formula & symmetry & theory & remark & magnetic moment per atom [Bohr magnetons per atom] \\
\hline
Al1 C2 Li1 N4 & C2/m, #12 & HSE & - & 0.00 \\
LiGaGe-type lithium zinc antimonide & - & r2SCANh & - & 0.00 \\
Cr3 Mg1 O6 & R3, #146 & r²SCAN & the magnetic order is undecided & 0.00 \\
Cl2 Cu2 Hg1 S1 & C2/m, #12 & r2SCAN+rVV10 & - & 0.00 \\